| formula | system | functional | remark | result |
|---|---|---|---|---|
| In-Ga-Zn oxide (amorphous, 2:1:1 metal atomic ratio) | O atom (bonded to 2 In and 1 Zn; 2.67 Å from the defect) at an O vacancy with one H 2.3 Å away (charge -1; as H on metal; the missing O was bonded to 1 In, 1 Ga and 1 Zn; the metals nearest to the vacant site are Ga at 1.6 Å, In at 1.8 Å, Zn at 2.6 Å, Zn at 2.9 Å and Ga at 3.4 Å) | HSE06 on r2SCAN geometries | such values missed their lab check; a learned potential made the glass; metals trap two of the electrons, and in HSE06 such forms are almost never as stable as charge +1 | ¹⁷O quadrupole coupling constant (C_Q) 3.50 MHz |
| elementary reaction Al(CH3)3Cl(ads) + ZrCl3(ads) → Al(CH3)2Cl(ads) + Zr(CH3)Cl3(ads) on the Al-terminated (110) surface of ZrAl3 (D0_23) | - | harmonic transition-state theory on r2SCAN+rVV10//rev-vdW-DF2 | the same calculation in rev-vdW-DF2 missed its lab check on barriers; the path's real top is probably higher; only an estimate, as no saddle converged | 200 °C forward rate constant per site at unit coverages, log10(k/s⁻¹) 11.2; 300 °C forward rate constant per site at unit coverages, log10(k/s⁻¹) 11.4; 400 °C forward rate constant per site at unit coverages, log10(k/s⁻¹) 11.6; common logarithm of the rate constant of the back reaction in s⁻¹ per site, at 300 °C and unit coverages 1.3 |
| Zr substituted on the Co sublattice at the Si-terminated CoSi2(111) ‖ Ta-terminated WC-type TaN(0001) coincidence interface | one solute per 0.86 nm² of interface, lattice-matched at 7:12 surface cells with a 10.9° twist, mismatch strain of -2.2% and -2.2% taken up by TaN | DFT (PBEsol) | the same calculation in r2SCAN missed its lab check; an idealized interface, with no sites tried inside the TaN; the conductor would break within itself first | change in Griffith work of interfacial separation per solute atom (Rice-Wang, negative if embrittling), solute on the TaN fracture surface 1.39 eV |
| pristine Si(100) in the p(2×2) buckled-dimer reconstruction after an uptake of 6.8 HBr nm⁻² | recoil ejection of Br from the surface, kick along the outward normal to the Br atom, which has 1 Br-Si bond to the surface and is outermost, 1.18 nm² cell at 0 K, one trajectory after a recoil of 4.076 eV, the departing fragment being the kicked atoms with any ligands that hung on them, less any that have broken away | r2SCAN molecular dynamics | may be off, as the trajectory didn't conserve energy well | decelerating force on the departing fragment at 18.39 fs 1.80 eV/Å; decelerating force on the departing fragment at 35.99 fs 2.12 eV/Å; decelerating force on the departing fragment at 57.99 fs 2.01 eV/Å; decelerating force on the departing fragment at 88.79 fs 0.05 eV/Å; decelerating force on the departing fragment at 126.19 fs 2.14 eV/Å; decelerating force on the departing fragment at 394.59 fs -0.32 eV/Å |